First-principles data

crystal; space group; case; functional; remark; result
γ-zirconium phosphate (Zr(H2PO4)(PO4)·2H2O); -; electrons in the conduction band; r2SCAN with spin–orbit coupling; The electrons are so heavy that they may hop rather than move in bands, which the calculation assumes; "Seebeck coefficient at 300 K and a carrier concentration of 1e+18 cm⁻³ -704 μV/K; Seebeck coefficient at 300 K and a carrier concentration of 1e+19 cm⁻³ -505 μV/K; Seebeck coefficient at 300 K and a carrier concentration of 1e+20 cm⁻³ -307 μV/K; Seebeck coefficient at 300 K and a carrier concentration of 1e+21 cm⁻³ -120 μV/K"
Fe9 O10; P-1, #2; -; r2SCAN+U and HSE06; -; highest LO frequency of the IR-active modes 596 cm^-1
Cu1 Ge1 Rh1 S4; Imma, #74; 300 K; r2SCAN meta-GGA; -; "3rd-order/2nd-order force ratio in percent for thermal displacements with classical statistics 15; Γ_4ph as a percentage of Γ_total for heat-carrying phonons 7; wave-like tunneling share of κL in percent 2"
Pt1 Se1 Sn1; Pca2_1, #29; -; HSE06 with spin–orbit coupling; -; "intrinsic a-axis conductivity per unit relaxation time (σa/τ) at T = 600 K 0.012 ×10¹⁸ per Ω m s; intrinsic a-axis conductivity per unit relaxation time (σa/τ) at T = 900 K 0.20 ×10¹⁸ per Ω m s; intrinsic electrical conductivity in the b direction divided by the relaxation time at 600 K 0.014 ×10¹⁸ per Ω m s; intrinsic electrical conductivity in the b direction divided by the relaxation time at 900 K 0.26 ×10¹⁸ per Ω m s; σc/τ (undoped, 600 K) 0.014 ×10¹⁸ per Ω m s; σc/τ (undoped, 900 K) 0.24 ×10¹⁸ per Ω m s"